| Formula | Symmetry | Method | Remark | Result | experiment |
|---|---|---|---|---|---|
| Au(111) [Fm-3m]/LiRhO2(0001) [R-3m] interface | - | r2SCAN+rVV10 | - | minimum distance across the interface d_min 2.74 angstrom; interface dipole barrier 2.48 eV | - |
| Ge2ON2(100) [Cmc21] contacted by Au(111) [Fm-3m] | - | r2SCAN+rVV10 with HSE06 band edges | this method failed a lab check: a barrier's change between two metals on one substrate | Schottky barrier Φn 2.40 eV; Schottky barrier Φp 2.06 eV | - |
| Hf2P2O9/GaN heterojunction | - | dielectric-dependent PBE0 | a learned potential made the glass | calculated Eg,ins 8.32 eV | - |
| W(100) [Pm-3n]/PbTe(100) [Fm-3m] interface | - | r2SCAN+rVV10 | this method failed a lab check: work of separation | work of separation per unit area 2.20 J/m² | - |
| Re(10-10) [P63/mmc]/Co2Si(101) [Pnma] interface, fit 2 | - | r2SCAN+rVV10 | - | work of separation per unit area 5.59 J/m²; minimum distance across the interface d_min 2.30 angstrom; contact potential -0.155 eV | - |
| Ni3Si(111) [Pm-3m]/BN(0001) [P63/mmc] interface | - | r2SCAN+rVV10 | this method failed a lab check: work of separation | work of separation per unit area 0.638 J/m² | - |
| cubic HfO2 | Fm-3m | r²SCAN | - | mass per unit volume 10.80 g/cm3; formation energy ΔEcp relative to the most competing phases 81 meV atom⁻¹; cohesive energy of the solid 7.74 eV atom⁻¹ | density = 10.3 g/cm³ (fluorite, high-temperature phase); HfO2 (phase not stated): cohesive energy = 7.815 eV per atom (heats of formation) |
| PbI2/BiOBr bilayer | - | r2SCAN+rVV10 | - | interlayer adhesion energy 9.21 meV/Å^2; vdW gap width 3.60 angstrom; interfacial dipole step ΔV 0.00164 eV | - |
| TaB2(0001) [P6/mmm]/AlN(0001)B [P63mc] interface, fit 2 | - | r2SCAN+rVV10 | this method failed a lab check: work of separation | work of separation per unit area 4.69 J/m² | - |
| PbHg4CdZn3Sn3O16(010) slab | P2 | r²SCAN | - | surface energy 0.90 J/m² | - |
| CaIn2 | P63/mmc | r²SCAN | - | formation energy from the elements -0.59 eV atom⁻¹ | - |
| Cmc21 Si2N2O(110) on 4H SiC(11-20) | - | r2SCAN+rVV10 | - | work of separation per unit area 3.14 J/m²; minimum distance across the interface d_min 1.77 angstrom; interface dipole barrier -0.542 eV | - |
| P42/mnm MgF2(110) on P42/mnm TiO2(110), fit 4 | - | r2SCAN+rVV10 with HSE06 band edges | - | Ev(MgF2) - Ev(TiO2) -2.81 eV; Ec(MgF2) - Ec(TiO2) 3.45 eV | - |
| indium tellurate | P321 | r2SCAN+rVV10 | - | incompressibility 170 GPa | - |
| CaF2(111) [Fm-3m]/Y2Si2O7(110) [C2/m] junction | - | r2SCAN+rVV10 with HSE06 band edges | - | Ev(CaF2) - Ev(Y2Si2O7) -2.23 eV; Ec(CaF2) - Ec(Y2Si2O7) 0.649 eV | - |
| P63/m Ti3Se4(10-10) on Fm-3m Mg2Si(110) | - | r2SCAN+rVV10 with HSE06 band edges | this method failed a lab check: a barrier's change between two metals on one substrate | Schottky barrier Φn 0.235 eV; Schottky barrier Φp 0.303 eV | - |
| La2O3(0001) [P-3m1]/InSe(0001) [P63/mmc] junction | - | r2SCAN+rVV10 with HSE06 band edges | - | Ev(La2O3) - Ev(InSe) -0.315 eV; Ec(La2O3) - Ec(InSe) 3.84 eV | - |
| I4/mmm HfH2(101) on F-43m BeS(110) | - | r2SCAN+rVV10 | this method failed a lab check: work of separation | work of separation per unit area 0.752 J/m² | - |
| BN(100) [F-43m] contacted by MoSi2(001) [I4/mmm] | - | r2SCAN+rVV10 with HSE06 band edges | this method failed a lab check: a barrier's change between two metals on one substrate | Schottky barrier Φn 3.34 eV; Schottky barrier Φp 2.45 eV | - |
| InP(100) [F-43m]/CaMg2N2(0001) [P-3m1] junction | - | r2SCAN+rVV10 with HSE06 band edges | - | Ev(InP) - Ev(CaMg2N2) 0.218 eV; Ec(InP) - Ec(CaMg2N2) -1.71 eV | - |
| Pm-3m RbCaF3(110) on Fm-3m SnF3(110), fit 2 | - | r2SCAN+rVV10 with HSE06 band edges | - | Ev(RbCaF3) - Ev(SnF3) -2.41 eV; Ec(RbCaF3) - Ec(SnF3) 2.33 eV | - |
| KF(100) [Fm-3m] contacted by Ba3SnO(100) [Pm-3m] | - | r2SCAN+rVV10 with HSE06 band edges | this method failed a lab check: a barrier's change between two metals on one substrate | Schottky barrier Φn 2.41 eV; Schottky barrier Φp 5.99 eV | - |
| AlAs(110) [F-43m]/AlInN2(100) [Pmc21] [wurtzite (11-20)] interface | - | r2SCAN+rVV10 | - | work of separation per unit area 1.59 J/m²; minimum distance across the interface d_min 1.85 angstrom; interface dipole barrier 0.757 eV | - |
| Nd2O3(0001) [P-3m1]/Sr3GaN3(0001) [P63/m] junction | - | r2SCAN+rVV10 with HSE06 band edges | 4f levels left out | Ev(Nd2O3) - Ev(Sr3GaN3) -1.59 eV; Ec(Nd2O3) - Ec(Sr3GaN3) 2.26 eV | - |